First-principles data

With r2SCAN, we obtain for an isolated Ge solute atom in alpha-Nb<sub>2</sub>C [Pnma] a ΔH<sub>sol</sub>(Ge) of 1.94 eV, a Ge solution enthalpy at saturation of 3.47 eV and a Ge solute misfit volume ΔV of 13.4 Å³.

With r2SCAN, we obtain for a dilute Ge solute in Co6AlSi [P4/mmm] a ΔH<sub>sol</sub>(Ge) of -0.32 eV, a Ge solution enthalpy at saturation of -0.11 eV and a Ge solute misfit volume ΔV of 0.5 Å³.

With r2SCAN, we obtain for a dilute Ge solute in Ta2N [P-31m] a ΔH<sub>sol</sub>(Ge) of 3.06 eV, a Ge solution enthalpy at saturation of 3.58 eV and a Ge solute misfit volume ΔV of 16.3 Å³.

Calculations on an isolated Ge solute atom in HfZr<sub>3</sub>C<sub>4</sub> [Pm-3m] with r2SCAN yield a ΔH<sub>sol</sub>(Ge) of 1.57 eV, a Ge solution enthalpy at saturation of 2.67 eV and a Ge solute misfit volume ΔV of 13.5 Å³.

With r2SCAN, we obtain for an isolated Ge solute atom in MgSi<sub>23</sub> [Pm-3n] a ΔH<sub>sol</sub>(Ge) of -0.03 eV, a Ge solution enthalpy at saturation of 0.41 eV and a Ge solute misfit volume ΔV of 2.8 Å³.

With r2SCAN, we obtain for a dilute Ge solute in Zr4BN3 [Pm-3m] a ΔH<sub>sol</sub>(Ge) of 1.65 eV, a Ge solution enthalpy at saturation of 3.57 eV and a Ge solute misfit volume ΔV of 16.9 Å³.